Simulation summary

According to hybrid DFT (HSE06), Al4Si12C15 (I-43m, #217) has a computed band gap of 0.74 eV. At the hybrid DFT (HSE06) level, WO(P2O7) (C2/m) shows a computed band gap of 3.62 eV. At the r2SCAN+rVV10 level, NiIrGe2 (P2_1/c, #14) shows a computed band gap of 0.00 eV. At the DFT (r2SCAN) level, NiPd3Si4 (Pmc2_1, #26) shows a computed band gap of 0.00 eV. According to hybrid DFT (HSE06), Gd16Si7O36(AsO4) (P1, #1) has a computed band gap of 2.29 eV. According to hybrid DFT (HSE06), Li3Ba4CuP4 (P6_3/mmc, #194) has a computed band gap of 1.14 eV. At the hybrid DFT (HSE06) level, Ta2Te3 (C2/m, #12) shows a computed band gap of 0.00 eV. According to PBE0, Ca24Mg7AuO32 (C2/m, #12) has a computed band gap of 3.00 eV. At the hybrid DFT (HSE06) level, HfTa9O25 (P-1, #2) shows a computed band gap of 2.01 eV. According to G0W0 with spin-orbit coupling, SrCa2GeI2 (C2, #5) has a computed band gap of 1.42 eV. At the hybrid DFT (HSE06) level, Cu2Ga2Te3Se (C2, #5) shows a computed band gap of 1.32 eV. According to r2SCANh, LiCuAl2S4 (I-4, #82) has a computed band gap of 3.46 eV.